First-principles data

pristine (111) facet of bixbyite-phase In2O3, etch step *InCl + HCl(g) → *InCl-Cl + H (on 1 O) (HCl splitting its H-Cl bond; once the site has reacted with 1 HCl), 1.78 nm² slab model by HSE06-D3(BJ)//r2SCAN+rVV10 (remark: not checked against measurements) → E_ads of the reactant (negative if bound) -0.39 eV
AlN(10-10), with one NH2 on each top Al and one H on each top N, reaction N-H* + Ti(OiPr)4 → N-Ti(OiPr)3* + iPrOH (first ligand exchange), 0.93 nm² cell by r2SCAN+rVV10 (remark: not checked against measurements) → E_ads before reaction (negative = bound) -1.19 eV, ΔE from infinitely separated reactants to infinitely separated products -0.05 eV, overall reaction energy at the most favourable site found (isolated reactants → isolated products) -0.29 eV, reaction energy ΔE from non-interacting reactants to adsorbed products, desorption not included -0.66 eV, E_des of the gas-phase product 0.61 eV
NH2/NH-terminated β-Si3N4(0001) (6.0 NH2 nm⁻², 6.0 NH nm⁻²), reaction N-H* + Mn(EtCp)2 → N-Mn(EtCp)* + EtCpH (first ligand exchange), lateral cell area of 1.50 nm² by RPBE//r2SCAN+rVV10 (remark: not checked against measurements; the gas's spin state is unsure) → reactant adsorption energy (negative if bound) -0.43 eV, reaction energy after desorption of the gaseous product, relative to the separated reactants 0.37 eV, reaction energy from separated reactants to separated products, best site found 0.36 eV, product-complex energy relative to the separated reactants (products adsorbed, not yet desorbed) 1.35 eV
mono-H-terminated Ge(111), one H per top-layer Ge, etch step (*Ge)3Ge(CH3) + HCl(g) → (*Ge)2GeCl(CH3) + *GeH (HCl breaking the Ge-Ge back bond), A = 1.25 nm² per surface cell by HSE06-D3(BJ)//r2SCAN+rVV10 (remark: not checked against measurements) → reactant adsorption energy before reaction (negative means binding) -0.20 eV, E(product) − E(separated reactants) 0.50 eV